When a hydrogen interstitial in wurtzite gallium nitride (charge 0, spin 1/2, about C3v symmetry, nucleus: N with 4 Ga at 1.94 to 1.95 Å, 5.18 Å from the atom with the most spin, mean of 3 alike) is calculated with DD-PBE0 on HSE06 geometries (remark: this charge is never the stable one), the ¹⁴N isotropic hyperfine coupling constant is 2.21 MHz, the axial part b of the ¹⁴N hyperfine interaction (A∥ = a_iso + 2b) is 0.35 MHz, the ¹⁴N NQCC is 0.06 MHz and the Voronoi atomic spin population ρ is 0.007 electrons.

We ran r2SCAN on HSE06 geometries on the complex formed by a phosphorus dopant on a silicon site and a hydrogen interstitial in beta-silicon nitride in P63/m, hexagonal (charge +1, spin 1/2, about C1 symmetry, nucleus: N with 3 Si at 1.73 to 1.74 Å, 2.41 Å from the atom with the most spin) (remark: this charge is never the stable one; in a test radical the isotropic part was over 25% off the all-electron value) and found that its ¹⁴N isotropic hyperfine coupling constant is 6.41 MHz and its axial part b of the ¹⁴N hyperfine interaction (A∥ = a_iso + 2b) is 3.15 MHz.

We ran PBEsol on HSE06 geometries on O on N's site next to a vacancy of Al in wurtzite AlN in P63mc (charge -1, spin 1/2, about C1 symmetry, nucleus: N with 4 Al at 1.89 to 1.90 Å, 2.9 Å from the atom with the most spin) and found that its ¹⁴N isotropic hyperfine coupling constant is 2.39 MHz, its axial part b of the ¹⁴N hyperfine interaction (A∥ = a_iso + 2b) is 2.67 MHz, its ¹⁴N NQCC is -0.08 MHz and its Voronoi atomic spin population ρ is 0.048 electrons.

When N on O's site next to N on O's site in α-Al2O3 in R-3c (charge -1, spin 1/2, about C1 symmetry, nucleus: N with 4 Al at 1.87 to 1.99 Å, part of the defect and with the most spin) is calculated with HSE06, the ¹⁴N isotropic hyperfine coupling constant is 21.5 MHz, the axial part b of the ¹⁴N hyperfine interaction (A∥ = a_iso + 2b) is 30.8 MHz, the ¹⁴N NQCC is 4.54 MHz, the quadrupolar asymmetry parameter ηQ is 0.11, the Voronoi atomic spin population ρ is 0.629 electrons and the Ns↑ − Ns↓ in the atom's PAW sphere is 0.016 electrons.

When C on N's site in h-BN in P63/mmc (at the measured lattice, charge 0, spin 1/2, about D3h symmetry, nucleus: N with 3 B at 1.44 to 1.45 Å, 4.35 Å from the atom with the most spin, mean of 3 alike) is calculated with HSE06, the ¹⁴N isotropic hyperfine coupling constant is 0.34 MHz, the axial part b of the ¹⁴N hyperfine interaction (A∥ = a_iso + 2b) is 0.36 MHz, the ¹⁴N NQCC is 0.10 MHz, the quadrupolar asymmetry parameter ηQ is 0.05, the Voronoi atomic spin population ρ is 0.007 electrons and the Np↑ − Np↓ in the atom's PAW sphere is 0.005 electrons.

We ran PBEsol on HSE06 geometries on the complex formed by antisite oxygen on the nitrogen sublattice and the nitrogen vacancy in disilicon dinitride oxide in Cmc21, orthorhombic (charge -1, spin 1/2, about C1 symmetry, nucleus: N with 3 Si at 1.69 to 1.88 Å, 1.88 Å from the atom with the most spin) and found that its ¹⁴N isotropic hyperfine coupling constant is 60.8 MHz, its axial part b of the ¹⁴N hyperfine interaction (A∥ = a_iso + 2b) is 2.48 MHz, its ¹⁴N NQCC is -1.96 MHz and its Voronoi atomic spin population ρ is 0.073 electrons.

When the complex formed by germanium on a lattice site and nitrogen on a lattice site in diamond cubic silicon in Fd-3m, cubic (charge 0, spin 1/2, about C3v symmetry, nucleus: N with 3 Si at 1.84 Å, part of the defect, 3.09 Å from the atom with the most spin) is calculated with HSE06 (remark: sensitive to the k-mesh), the ¹⁴N isotropic hyperfine coupling constant is 37.4 MHz, the axial part b of the ¹⁴N hyperfine interaction (A∥ = a_iso + 2b) is 2.35 MHz, the ¹⁴N NQCC is -3.07 MHz, the quadrupolar asymmetry parameter ηQ is 0.00, the Voronoi atomic spin population ρ is 0.076 electrons and the Ns↑ − Ns↓ in the atom's PAW sphere is 0.012 electrons.

We ran r2SCAN on HSE06 geometries on a nitrogen dopant on an oxygen site in anatase titanium dioxide in I41/amd, tetragonal (charge 0, spin 1/2, about C2v symmetry, nucleus: N with 3 Ti at 1.98 to 2.07 Å, part of the defect and with the most spin) (remark: this charge is never the stable one; in a test radical the isotropic part was over 25% off the all-electron value) and found that its ¹⁴N isotropic hyperfine coupling constant is 42.0 MHz and its axial part b of the ¹⁴N hyperfine interaction (A∥ = a_iso + 2b) is 35.5 MHz.

When interstitial N next to interstitial N in monoclinic HfO2 in P21/c (charge +1, spin 1/2, about C1 symmetry, nucleus: N with 1 N at 1.31 Å, 1 O at 1.38 Å and 3 Hf at 2.12 to 2.87 Å, part of the defect and with the most spin) is calculated with DD-PBE0 on HSE06 geometries (remark: this charge is never the stable one), the ¹⁴N isotropic hyperfine coupling constant is 63.6 MHz, the axial part b of the ¹⁴N hyperfine interaction (A∥ = a_iso + 2b) is 22.8 MHz, the ¹⁴N NQCC is 5.39 MHz and the Voronoi atomic spin population ρ is 0.377 electrons.

We ran DD-PBE0 on HSE06 geometries on a nitrogen dopant on an oxygen site in cubic yttrium oxide in Ia-3, cubic (charge +2, spin 1/2, about C1 symmetry, nucleus: N with 1 O at 1.38 Å and 3 Y at 2.30 to 2.58 Å, part of the defect and with the most spin) and found that its ¹⁴N isotropic hyperfine coupling constant is 21.4 MHz, its axial part b of the ¹⁴N hyperfine interaction (A∥ = a_iso + 2b) is 34.7 MHz, its ¹⁴N NQCC is -7.59 MHz and its Voronoi atomic spin population ρ is 0.707 electrons.

When the complex formed by a nitrogen dopant on an oxygen site and antisite zinc on the gallium sublattice in IGZO in P2/m, monoclinic (Ga and Zn ordered in rows, charge +3, spin 1/2, on the O site with 1 Ga and 3 In at a mean 2.15 Å, about C1 symmetry, nucleus: N with 2 O at 1.34 to 1.35 Å and 1 In at 2.28 Å, part of the defect and with the most spin) is calculated with PBEsol on HSE06 geometries, the ¹⁴N isotropic hyperfine coupling constant is 26.3 MHz, the axial part b of the ¹⁴N hyperfine interaction (A∥ = a_iso + 2b) is 33.3 MHz, the ¹⁴N NQCC is 4.71 MHz and the Voronoi atomic spin population ρ is 0.555 electrons.